Computed values

| Formula | Space group | Case | Method | Volume [Å³ per atom] |
|---|---|---|---|---|
| Pb3Si13 | R3m | at 4 GPa | PBEsol | 21.9 |
| Y2LuScS6 | No. 12 | - | SevenNet-0 (machine-learned potential) | 21.7 |